We ran r2SCAN+rVV10 on MeOH adsorbed on bare Ta(110) (coverage 0.81 per nm², reacted: split into CH3O (on Ta) and H (on Ta), 1 O-H bond opened) (remark: this method missed its lab check; other products may be lower) and found that its reactive adsorption energy from the gas (negative if exothermic) is -3.76 eV. We ran HSE06-D3//r2SCAN+rVV10 on SiMe3(OH) adsorbed on bare Si(100), with buckled dimers (p(2×2)) (coverage 0.85 per nm², reacted: split into SiC3H9 (on Si) and OH (on Si), 1 Si-O bond opened) (remark: the same calculation in r2SCAN+rVV10 missed its lab check; other products may be lower) and found that its reactive adsorption energy from the gas (negative if exothermic) is -2.40 eV. When Ta(NtBu)(NMe2)3 adsorbed on α-cristobalite SiO2(101) with 4.9 single silanols per nm² (coverage 0.61 per nm², reacted: TaC10H29N4 (with H2 from the surface, on O)) is calculated with ωB97M-V//r2SCAN+rVV10 (remark: the same calculation in r2SCAN+rVV10 missed its lab check; other products may be lower), the reactive adsorption energy from the gas (negative if exothermic) is -2.87 eV. We ran r2SCAN+rVV10 on B2H6 adsorbed on bare NiSi(010), in the setting Pnma, whose b is the shortest axis (coverage 0.89 per nm², reacted: split into B2H5 (on Ni and Si) and H (on Si), 1 B-H bond opened) (remark: not checked against measurements; the thin slab distorts; the surface is metastable, as it has a lower form; other products may be lower) and found that its reactive adsorption energy from the gas (negative if exothermic) is -1.33 eV. We ran ωB97M-V//r2SCAN+rVV10 on ZnEt2 adsorbed on Si0.5Ge0.5(100)-(2×1), with one H on each dimer atom (coverage 0.82 per nm², reacted: split into ZnC2H5 (on Ge) and C2H5 (on Si), 1 Zn-C bond opened) (remark: not checked against measurements; one random arrangement of the alloy; other products may be lower) and found that its reactive adsorption energy from the gas (negative if exothermic) is -1.09 eV. We ran rev-vdW-DF2 on GaEt3 adsorbed on bare Ti(0001) (coverage 0.84 per nm², reacted: split into GaC2H5 (on Ti), 2 × C2H2 (on Ti) and 6 × H (on Ti), 2 Ga-C and 6 C-H bonds opened) (remark: the same calculation in r2SCAN+rVV10 missed its lab check; the program warned about an electronic state; other products may be lower) and found that its reactive adsorption energy from the gas (negative if exothermic) is -9.90 eV. We ran RPBE-D3//r2SCAN+rVV10 on adsorbed HI on amorphous HfO2 at an OH coverage of 6.7 groups per nm² (coverage 0.84 per nm², reacted: split into I (on Hf) and H (on O), 1 I-H bond opened) (remark: not checked against measurements; one small patch, and a learned potential made the glass; other products may be lower) and found that its reactive adsorption energy from the gas (negative if exothermic) is -1.33 eV. We ran vdW-DF2 on tricarbonyl(2,3-dimethylbutadiene)ruthenium adsorbed on bare Ru(0001) (coverage 0.99 per nm², reacted: split into RuC8H10O2 (on Ru) and CO (on Ru), 3 Ru-C bonds opened and 1 Ru-O bond formed) (remark: the same calculation in r2SCAN+rVV10 missed its lab check; other products may be lower) and found that its reactive adsorption energy from the gas (negative if exothermic) is -1.73 eV. We ran r2SCAN+rVV10 on H2O2 adsorbed on bare Rh(111) (coverage 1.01 per nm², reacted: split into O (on Rh) and OH2 (on Rh), 1 O-O and 1 O-H bonds opened and 1 O-H bond formed) (remark: this method missed its lab check; other products may be lower) and found that its reactive adsorption energy from the gas (negative if exothermic) is -3.96 eV. When ZnEt2 adsorbed on fluorinated β-Ga2O3(010), with 2.9 terminal F and 8.7 bridging F per nm² (coverage 0.73 per nm², reacted: split into ZnC2H5 (on F) and C2H5 (on Ga), 1 Zn-C bond opened) is calculated with RPBE-D3//r2SCAN+rVV10 (remark: not checked against measurements; the surface is metastable, as it has a lower form; other products may be lower), the reactive adsorption energy from the gas (negative if exothermic) is -2.00 eV. We ran HSE06-D3//r2SCAN+rVV10 on MoF6 adsorbed on fluorinated wurtzite ZnO(10-10), with 11.9 F per nm² (coverage 0.75 per nm², reacted: split into MoOF5 (with O from the surface, on Zn) and F (on Zn), 1 Mo-F bond opened) (remark: not checked against measurements; the surface is metastable, as it has a lower form; other products may be lower) and found that its reactive adsorption energy from the gas (negative if exothermic) is -1.79 eV. We ran rev-vdW-DF2//r2SCAN+rVV10 on AlMe3 adsorbed on hydroxylated bixbyite In2O3(111), with 3.4 bridging OH per nm² (coverage 0.56 per nm², reacted: split into AlC2H6 (on O) and CH3 (on O), 1 Al-C bond opened) (remark: not checked against measurements; electrons probably enter the slab's conduction band, so it's sensitive to the cell and method; counts from the monomer, though the vapour can be largely dimers; other products may be lower) and found that its reactive adsorption energy from the gas (negative if exothermic) is -2.85 eV. When Ge(100)-(2×1) with one Cl on each dimer atom and adsorbed NH2 (coverage 0.78 per nm², reacted: its N on 2 Ge, inserted into a surface bond, and in the surface 1 Ge-Ge bond opened) is calculated with RPBE-D3//r2SCAN+rVV10 (remark: not checked against measurements; electrons probably enter the slab's conduction band, so it's sensitive to the cell and method; other products may be lower), the reactive adsorption energy from the gas (negative if exothermic) is -1.87 eV. We ran rev-vdW-DF2 on SiMe3(OMe) adsorbed on bare RuAl(110) (coverage 1.00 per nm², reacted: split into SiC3H9O (on Al and Ru) and CH3 (on Al and Ru), 1 C-O bond opened) (remark: the same calculation in r2SCAN+rVV10 missed its lab check; other products may be lower) and found that its reactive adsorption energy from the gas (negative if exothermic) is -2.19 eV. When InEt3 adsorbed on bare amorphous InGaZnO4 (coverage 0.86 per nm², reacted: split into InC4H10 (on O) and C2H5 (on In), 1 In-C bond opened) is calculated with HSE06-D3//r2SCAN+rVV10 (remark: not checked against measurements; one small patch, and a learned potential made the glass; other products may be lower), the reactive adsorption energy from the gas (negative if exothermic) is -2.80 eV. We ran vdW-DF2 on HfCp2Cl2 adsorbed on bare β-Mo2N(001) (coverage 0.69 per nm², reacted: split into HfC10H10Cl (on Mo) and Cl (on Mo), 1 Hf-Cl bond opened) (remark: the same calculation in r2SCAN+rVV10 missed its lab check; the surface is metastable, as it has a lower form; other products may be lower) and found that its reactive adsorption energy from the gas (negative if exothermic) is -1.24 eV.